Computed values

At the DFT (r2SCAN) level, AgAu3 intermetallic (No. 65) shows a Bader partial charge averaged over Ag sites of 0.26 e and a Bader partial charge averaged over Au sites of -0.09 e.
At the r²SCAN+rVV10 shifted to the HSE06 gap level, K2NaSmCl6 (P21/c) shows a n(0) of 1.65, a clamped-ion dielectric permittivity ε(∞) of 2.72, a refractive index n (λ = 589 nm) of 1.67, a zero-frequency electronic birefringence Δn(0) of 0.004, a 589 nm birefringence of 0.004 and an Abbe value of 43.
According to r²SCAN+rVV10, lanthanum zinc sulfide (La2ZnS4) (No. 62) has a mean atoms-in-molecules (AIM) basin volume for La of 21.7 Å^3, a mean atoms-in-molecules (AIM) basin volume for Zn of 13.6 Å^3 and a mean atoms-in-molecules (AIM) basin volume for S of 33.4 Å^3.
At the DFT (r2SCAN) level, rubidium calcium zirconium fluoride (RbCaZrF7) (No. 63) shows a Zr–F nearest-neighbor distance of 2.02 Å, a Ca–F nearest-neighbor distance of 2.26 Å and a Rb–F nearest-neighbor distance of 2.97 Å.